crystal	space group	case	theory	remark	result
Au3InSb	P3m1, trigonal	-	vdW-DF3-opt2	-	near-Fermi-level density of states (DOS, window half-width ≈ 0.4 eV) 0.328 states/eV per atom
TiNbCo2Cu	Pmc2_1, orthorhombic	-	hybrid DFT (HSE06)	-	near-Fermi-level density of states (DOS, window half-width ≈ 0.4 eV) 0.497 states/eV per atom
Y3Rh2AuZn3	P31m, trigonal	neutral rhodium vacancy, 27-atom simulation cell	DFT (r2SCAN)	-	near-Fermi-level density of states (DOS, window half-width ≈ 0.4 eV) 0.590 states/eV per atom
rhombohedral Sb	R-3m	Y substituting for Sb, 3.12% Y	hybrid DFT (HSE06)	-	near-Fermi-level density of states (DOS, window half-width ≈ 0.4 eV) 0.119 states/eV per atom
Sc3Pd4Ag	R-3m	neutral Sc vacancy (14-fold site), 32-atom cell	hybrid DFT (HSE06)	-	near-Fermi-level density of states (DOS, window half-width ≈ 0.4 eV) 0.448 states/eV per atom
ZrTaMo14	Cmmm, orthorhombic	-	DFT (r2SCAN)	-	near-Fermi-level density of states (DOS, window half-width ≈ 0.4 eV) 0.525 states/eV per atom
Ca6ZnAl	C2/m, monoclinic	neutral zinc vacancy, 32-atom simulation cell	hybrid DFT (HSE06)	-	near-Fermi-level density of states (DOS, window half-width ≈ 0.4 eV) 0.675 states/eV per atom
Rb2LiVBr6	P-3m1, trigonal	neutral rubidium vacancy, 30-atom simulation cell	DFT-LDA	-	near-Fermi-level density of states (DOS, window half-width ≈ 0.4 eV) 0.414 states/eV per atom; DOS spin polarization near E_F 99.96 %; net spin magnetic moment per cell 5 μB; largest local magnetic moment (spin contribution) 1.749 μB
Ti3Si	Pm-3n, cubic	-	DFT (PBEsol)	-	near-Fermi-level density of states (DOS, window half-width ≈ 0.4 eV) 1.403 states/eV per atom
Ca5Ga3	Fmmm	Sr substituting for Ca (4-fold site), 1 in 20	hybrid DFT (HSE06)	-	near-Fermi-level density of states (DOS, window half-width ≈ 0.4 eV) 0.544 states/eV per atom
Pt5Se8Te2	P3m1, trigonal	-	DFT (r2SCAN)	-	near-Fermi-level density of states (DOS, window half-width ≈ 0.4 eV) 0.303 states/eV per atom
Ga2GeBi	I-42d, tetragonal	neutral argon interstitial defect, 32-atom simulation cell	DFT (PBEsol)	-	near-Fermi-level density of states (DOS, window half-width ≈ 0.4 eV) 0.355 states/eV per atom
Hf2ZrC2N	P3m1, trigonal	-	DFT (r2SCAN)	-	near-Fermi-level density of states (DOS, window half-width ≈ 0.4 eV) 0.154 states/eV per atom
TaNb2C2	R-3m, rhombohedral	vanadium-on-niobium substitution, 1 of 14 replaced	DFT (PBEsol)	-	near-Fermi-level density of states (DOS, window half-width ≈ 0.4 eV) 0.417 states/eV per atom
hexagonal Nb5Ge3	-	neutral germanium self-interstitial, 32-atom simulation cell	AM05	-	near-Fermi-level density of states (DOS, window half-width ≈ 0.4 eV) 0.614 states/eV per atom
YZrAs	I4/mmm, tetragonal	-	vdW-DF3-opt2	-	near-Fermi-level density of states (DOS, window half-width ≈ 0.4 eV) 0.843 states/eV per atom
Y4In2O	I4/mmm	neutral O vacancy, 35-atom cell	DFT (r2SCAN)	-	near-Fermi-level density of states (DOS, window half-width ≈ 0.4 eV) 0.470 states/eV per atom
Ca2Ni	Pnma	-	BEEF-vdW	-	near-Fermi-level density of states (DOS, window half-width ≈ 0.4 eV) 0.843 states/eV per atom
La2Te5	Cmcm	-	optB88-vdW	-	near-Fermi-level density of states (DOS, window half-width ≈ 0.4 eV) 0.243 states/eV per atom
TaMo6	R-3, rhombohedral	niobium-on-tantalum substitution, 1 of 5 replaced	r²SCAN+rVV10+SOC	-	near-Fermi-level density of states (DOS, window half-width ≈ 0.4 eV) 0.512 states/eV per atom
Sr2Pd4As3Sb	P-4m2, tetragonal	neutral strontium vacancy, 30-atom simulation cell	DFT (PBEsol)	-	near-Fermi-level density of states (DOS, window half-width ≈ 0.4 eV) 0.526 states/eV per atom
Sc5Sb4Se	Immm	neutral Sb-on-Sc antisite (site 2 of 3), 30-atom cell	DFT (PBEsol)	-	near-Fermi-level density of states (DOS, window half-width ≈ 0.4 eV) 0.286 states/eV per atom
NbIr	Pmma	Mo substituting for Nb (site 2 of 2), 1 in 12	vdW-DF-cx	-	near-Fermi-level density of states (DOS, window half-width ≈ 0.4 eV) 0.828 states/eV per atom
Hf3ZrBi2As2	P3m1, trigonal	lead-on-arsenic substitution (next to 6 Hf), 1 of 8 replaced	r²SCAN+SOC	-	near-Fermi-level density of states (DOS, window half-width ≈ 0.4 eV) 0.352 states/eV per atom
Cu2Ti3CrS8	R-3m, rhombohedral	tellurium-on-sulfur substitution (next to 1 Cu and 3 Ti), 1 of 16 replaced	r²SCAN+rVV10	not the ground state	near-Fermi-level density of states (DOS, window half-width ≈ 0.4 eV) 0.388 states/eV per atom; largest local magnetic moment (spin contribution) 2.849 μB
Ag3Zn3Al	P63/m	neutral Al-on-Zn antisite, 28-atom cell	DFT-LDA	-	near-Fermi-level density of states (DOS, window half-width ≈ 0.4 eV) 0.244 states/eV per atom
MoIr3O8	R-3	Cl substituting for O (next to 3 Ir), 1 in 16	DFT-LDA	-	near-Fermi-level density of states (DOS, window half-width ≈ 0.4 eV) 0.377 states/eV per atom
Ba2Cu6P3	P-62m, hexagonal	strontium-on-barium substitution, 1 of 6 replaced	mBEEF	-	near-Fermi-level density of states (DOS, window half-width ≈ 0.4 eV) 0.199 states/eV per atom
MgZr2	C2/m, monoclinic	hafnium-on-zirconium substitution, 1 of 24 replaced	BEEF-vdW	-	near-Fermi-level density of states (DOS, window half-width ≈ 0.4 eV) 0.883 states/eV per atom
Heusler MnFe2Si	-	beryllium-on-iron substitution, 12.5% Be doping	DFT (PBEsol)	-	near-Fermi-level density of states (DOS, window half-width ≈ 0.4 eV) 0.799 states/eV per atom; net spin magnetic moment per cell 12.04 μB; largest local magnetic moment (spin contribution) 2.410 μB
ZrTe3	P21/m	Hf substituting for Zr, 1 in 8	optB86b-vdW	doubtful	near-Fermi-level density of states (DOS, window half-width ≈ 0.4 eV) 0.312 states/eV per atom
NbMoRu6	P4/mmm	W substituting for Nb, 1 in 4	DFT (PBEsol)	-	near-Fermi-level density of states (DOS, window half-width ≈ 0.4 eV) 0.991 states/eV per atom